We ran PBEsol on ⅔ H + ⅓ Br on Si(111) at −1% strain (remark: counted from the hydrogen-terminated face) and found that its added surface stress is 0.0713 N/m.